transition-state theory on rev-vdW-DF2//r²SCAN+rVV10 (no better than guessing on published processes) gives the initial uptake of tricarbonyl(1,3-cyclohexadiene)ruthenium after the inhibitor butanal (100 Pa; a layer with a one-molecule gap in each cell wherever it stays) on Ru(0001) (bare) versus SiOCH, represented by methylated amorphous SiO2 with 2.8 Si–CH3 and 1.4 OH per nm² (p_precursor = 10 Pa) (remark: this method missed its lab check on sticking probabilities; first steps on ideal surfaces, not a film's selectivity; one patch of a glass that a learned potential made; the limits are for a further step that takes 1 s or no time; the slab may have a lower form; this approach missed its lab check on selectivity; uptake on Ru(0001) may be too high) a log10 uptake-rate ratio, Ru(0001) over SiOCH, at 150 °C (lower bound) of 6.7, a log10 uptake-rate ratio, Ru(0001) over SiOCH, at 250 °C (lower bound) of 5.1, a log10 uptake-rate ratio, Ru(0001) over SiOCH, at 350 °C (lower bound) of 4.1, an orders of magnitude by which uptake on Ru(0001) is faster than on SiOCH at 150 °C, upper limit of 9.1, an orders of magnitude by which uptake on Ru(0001) is faster than on SiOCH at 250 °C, upper limit of 7.0 and an orders of magnitude by which uptake on Ru(0001) is faster than on SiOCH at 350 °C, upper limit of 5.5.